crystal, system, method, remark, quadrupole coupling C_Q of ¹⁷O [MHz]
InGaZnO4 in the amorphous phase, "O atom (bonded to 1 In and 2 Ga; 3.45 Å from the defect) at an O vacancy (charge +2; the missing O was bonded to 2 In and 1 Ga; nearest metals In at 2.3 Å, In at 2.5 Å, Ga at 3.0 Å, In at 3.2 Å and Ga at 3.4 Å)", LAK on r2SCAN geometries, such values missed their lab check; a learned potential made the glass, 3.93